interstitial F in amorphous In-Ga-Zn oxide (In:Ga:Zn = 2:1:2), at a site where it rests at charge -1 as a fluoride ion, with F bonded to Zn at 2.07 Å, In at 2.12 Å, In at 2.48 Å, Fermi level at the conduction band minimum, against ½F2 by r2SCAN (remark: a learned potential made the glass; not checked against measurements; one site in one model) => formation energy (charge -1) -3.01 eV
clean Si(001)-2x1, reaction AsH3(g) → AsH2* + H* (dissociative adsorption) at neighbouring atoms of two dimers in one row (bare Si and bare Si), surface cell area 2.36 nm² by transition-state theory on HSE06-D3(BJ)//r2SCAN+rVV10 (remark: r2SCAN+rVV10 missed its lab check on barriers; a state with two lone dangling bonds may have a lower, spin-polarized form) => log10 of the rate constant of crossing the barrier in s⁻¹ (from the adsorbed state, 400 °C) 10.6, log10 of the rate constant of crossing the barrier in s⁻¹ (from the adsorbed state, 600 °C) 11.0, log10 of the rate constant of crossing the barrier in s⁻¹ (from the adsorbed state, 800 °C) 11.3, log10 of the rate constant of crossing the barrier in s⁻¹ (from the adsorbed state, 1000 °C) 11.5
thermal ALD of CoSi2 on Si-terminated CoSi2(111) from CoCp(CO)2, then Si2H6, doses: 10 Pa for 2 s then 100 Pa for 10 s, with 5 s purges by a mean-field microkinetic model on rev-vdW-DF2 (worse than guessing on published processes) (remark: this model missed its lab check; growth from the precursor alone may be false; the model has no sink for the precursor's carbon, so any that stays limits growth; no growth of CoSi2, with solid C favoured; that may be false, as this functional puts deposition too far uphill) => net Co growth per cycle (200 °C) 0.00 atoms/nm², net Si growth per cycle (200 °C) 0.00 atoms/nm², net Co growth per cycle (300 °C) 0.00 atoms/nm², net Si growth per cycle (300 °C) 0.00 atoms/nm², net Co growth per cycle (400 °C) 0.043 atoms/nm², net Si growth per cycle (400 °C) 0.085 atoms/nm²
w-AlN, N-on-Al antisite defect, charge +3, spin 1/2, about Cs symmetry, nucleus: Al with 4 N at 1.87 to 1.91 Å, 1.91 Å from the atom with the most spin by PBEsol on HSE06 geometries => quadrupole coupling eQVzz/h of ²⁷Al 4.99 MHz, net spin on the atom (in its Voronoi cell) 0.003 electrons
gas-phase reaction ZnH(NiPr2) → ZnH2 + iPrN=CMe2 by ωB97M-V//PBE0-D3(BJ) (remark: not checked against measurements) => reaction enthalpy at 298 K 92.0 kJ/mol, Gibbs energy of reaction at 298 K and 1 bar 45 kJ/mol, Gibbs energy of reaction at 500 K and 1 bar 13 kJ/mol, Gibbs energy of reaction at 700 K and 1 bar -19 kJ/mol
MoO(OH)(a) + H(a) → MoO(a) + H2O(a) on Mo5Si3(110) (Si-terminated) by RPBE//rev-vdW-DF2 (remark: the saddle is only one stage's, and another may be higher; a lower path, on which other bonds change too, may exist; DFT didn't follow the whole path) => activation barrier from the separately adsorbed reactants 1.98 eV
pseudomorphic V on Rh(100), 3 monolayers by r2SCAN+rVV10 => work function 3.83 eV, shortest distance from the first layer to substrate Rh 2.56 Å, magnitude of the top layer's Hirshfeld spin moment per atom 1.78 μB, top layer's d-band centre relative to the Fermi level 0.51 eV
aqueous [Cu(NH3)4(H2O)2]²⁺ ion, doublet state, octahedral geometry by B3LYP-D4/C-PCM with no outer waters => bond length from Cu to ammonia 2.055 Å, bond length from Cu to water 2.529 Å
4H-SiC in P63mc, F interstitial, 4H, q = -1, n_def = 1×10²⁰ cm⁻³, T = 300 K, RTA without phonon-carrier scattering by PBEsol (partly with r2SCAN force constants) + T-matrix and Boltzmann transport (remark: the same calculation in r2SCAN missed its lab check on dopants that give free carriers; the defect's scattering is probably a little low; from a small supercell, whose images affect the defect strongly) => phonon frequency (below which 50% of the heat is carried) 3.9 THz, phonon mean free path (below which 50% of the heat is carried) 950 nm
isolated Ir adatom on Ru(0001) under 1.5% biaxial compressive strain by transition-state theory on PBEsol with r2SCAN+rVV10's prefactor (remark: not checked against measurements) => rate per path of hopping in the easiest direction (25 °C) 30000 s⁻¹, rate per path of hopping in the easiest direction (100 °C) 1.2e+06 s⁻¹, rate per path of hopping in the easiest direction (250 °C) 7.8e+07 s⁻¹, rate per path of hopping in the easiest direction (400 °C) 7.9e+08 s⁻¹
the Σ77 (645)[11-2] symmetric tilt grain boundary in fcc Cu by r2SCAN => radius of the largest interstitial hole, to the nearest nucleus 2.08 Å
Si36N22C28H54 model of a-SiCN:H at 39 at% H, reaction Si-N + NH3 → Si-NH2 + H-N of one molecule with one Si-N bond, at one 1.72 Å bond picked as typical, with the attacked Si bonded to 3 N and 1 C, and the leaving N to 1 H and 2 Si at angles of 118° and 128° to the bond, in the product by r2SCAN+rVV10 (remark: the glass is a bond-switching model; other bonds change too) => distance from the attacked Si to the leaving N 4.23 Å, distance from the attacked Si to the molecule's N 1.79 Å, distance from the molecule's N to the transferred H 2.54 Å, distance from the leaving N to the transferred H 1.02 Å